Calculations on Pt on Si's site in diamond cubic Si (space group Fd-3m) (charge +1, spin 1/2, about C3v symmetry, nucleus: Si with 3 Si at 2.35 to 2.36 Å and 1 Pt at 2.37 Å, with the most spin) with HSE (remark: the isotropic part lacks core polarization) yield a Fermi-contact hyperfine coupling a for silicon-29 of -81.1 MHz and an axial component b of the ²⁹Si hyperfine tensor (A∥ = a + 2b) of -28.9 MHz.
With r2SCAN on HSE06 geometries, we obtain for an Al–H defect pair (Al_Si–Hᵢ) in beta-Si₃N₄ (space group P6₃/m, #176) (charge -1, spin 1/2, about Cs symmetry, nucleus: Si with 4 N at 1.73 to 1.74 Å, 2.71 Å from the atom with the most spin) (remark: this charge is never the stable one; the isotropic part lacks core polarization) a Fermi-contact hyperfine coupling a for silicon-29 of -2.30 MHz and an axial component b of the ²⁹Si hyperfine tensor (A∥ = a + 2b) of -0.46 MHz.
Calculations on B on Si's site next to interstitial H in 4H-SiC (space group P63mc) (4H polytype, charge -1, spin 1/2, on the hexagonal site of Si, about C3v symmetry, nucleus: Si with 4 C at 1.88 to 1.89 Å, 4.77 Å from the atom with the most spin, mean of 3 alike) with HSE (remark: the isotropic part lacks core polarization) yield a Fermi-contact hyperfine coupling a for silicon-29 of -9.88 MHz and an axial component b of the ²⁹Si hyperfine tensor (A∥ = a + 2b) of 0.10 MHz.
With HSE, we obtain for a Sn–F defect pair (Sn_Si–Fᵢ) in alpha-quartz SiO₂ (charge 0, spin 1/2, about C1 symmetry, nucleus: Si with 4 O at 1.60 to 1.62 Å, 3.81 Å from the atom with the most spin) (remark: HSE06, which gave the structure, may spread the hole too far; the isotropic part lacks core polarization) a Fermi-contact hyperfine coupling a for silicon-29 of 0.34 MHz and an axial component b of the ²⁹Si hyperfine tensor (A∥ = a + 2b) of -0.37 MHz.